rVV10 run on C14H18Ag2Cl4N2 (C2/m) (remark: doubtful) finished: me* = 1.11 mₑ
SOGGA run on ordered Mg₀.₅Cd₀.₅O (P4/nmm, No. 129) finished: me* = 0.21 mₑ
hybrid DFT (HSE06) run on InAuMg₂S₄ (I-42m, No. 121), +1% biaxial strain in the (001) plane finished: me* = 0.21 mₑ
hybrid DFT (HSE06) run on LiBi2NbO6 (R3) finished: me* = 0.88 mₑ
r2SCAN+D3(BJ) run on C₄H₁₁NO₂S (Pmn2₁, No. 31), +3.38% shear strain between [100] and [001] finished: me* = 0.99 mₑ
DFT (r2SCAN) run on Na₆Cs₃SbAs₂O₁₂ (I222, No. 23), +3% shear strain between [010] and [001] finished: me* = 0.53 mₑ
rSCAN run on TaBiSr₂O₆ (Amm2, No. 38) finished: me* = 0.90 mₑ
hybrid DFT (HSE06) run on LaGaN2 (P3121), -3.6% uniaxial strain along [0001], other dimensions held finished: me* = 1.07 mₑ
hybrid DFT (HSE06) run on RbTe (P-62m, No. 189) finished: me* = 0.27 mₑ
GLLB-SC run on BaSF (C2/m, No. 12) finished: me* = 2.11 mₑ
DFT (LDA) run on C₂₂H₁₂N₂O₂S (P-1, No. 2), at 1 GPa (remark: doubtful) finished: me* = 4.08 mₑ
DFT (PBEsol) run on Sb₆MoO₁₂ (R-3, No. 148) finished: me* = 0.97 mₑ
TASK run on MoMg₂O₅ (Cmcm, No. 63), at 10 GPa finished: me* = 1.32 mₑ
DFT (LDA) run on C₅₂H₄₆O₄ (P-1, No. 2) (remark: doubtful) finished: me* = 6.51 mₑ
DFT (r2SCAN) run on lutetium sesquisulfide (R-3m, No. 166) finished: me* = 0.58 mₑ
DFT (r2SCAN) run on Ga₂SeTe₂ (Imm2, No. 44) (remark: doubtful) finished: me* = 0.16 mₑ
r2SCAN+D3(BJ)-ATM run on C₄H₆N₂O₄ (P-1, No. 2), at 1 GPa (remark: doubtful) finished: me* = 5.22 mₑ
r2SCAN+D3(BJ) run on anorpiment (arsenious sulfide), at 2 GPa finished: me* = 0.66 mₑ
DFT (r2SCAN) run on Na2InGaSe4 (Amm2) finished: me* = 0.19 mₑ
DFT (LDA) run on CI₃F (Pnma, No. 62), at 6 GPa (remark: doubtful) finished: me* = 1.15 mₑ
DFT (PBEsol) run on NbCs₃O₄ (Imm2, No. 44), +1.5% biaxial strain in the (001) plane finished: me* = 0.53 mₑ
DFT (LDA) run on BaSbO₃ (C2/m, No. 12) (remark: doubtful) finished: me* = 0.26 mₑ
rev-vdW-DF2 run on GeF2O3S2 (P3121) finished: me* = 0.99 mₑ
SG4 run on AlZn₂NaSe₄ (I-42m, No. 121) finished: me* = 0.15 mₑ
DFT (PBEsol) run on Sr₅N₂Se₂ (C2/m, No. 12), at 8 GPa (remark: doubtful) finished: me* = 0.26 mₑ
DFT (r2SCAN) run on CaPb2Ti3O9 (Cmmm), at 4.5 GPa (remark: doubtful) finished: me* = 0.67 mₑ
LMBJ run on dimagnesium tricarbide (Pnnm, No. 58), +2% biaxial strain in the (001) plane, other dimensions held finished: me* = 0.52 mₑ
DFT (PBEsol) run on thortveitite-type zinc pyrovanadate, +3.6% shear strain between [010] and [100] (remark: doubtful: it relaxed to a cell whose proportions differ from the given one's by over 8%) finished: me* = 1.35 mₑ
hybrid DFT (HSE06) run on CsSbTe₂ (R3m, No. 160), +2.4% shear strain between [0001] and [11-20] finished: me* = 0.16 mₑ
vdW-DF2 run on SrNb2O6 (P-31m) (remark: doubtful) finished: me* = 4.97 mₑ
DFT (PBEsol) run on MgCd6Te7 (R3m) finished: me* = 0.07 mₑ
DFT (PBEsol) run on cesium trifluorostannate (R3c, No. 161), on the lattice of CsPbF3 finished: me* = 0.83 mₑ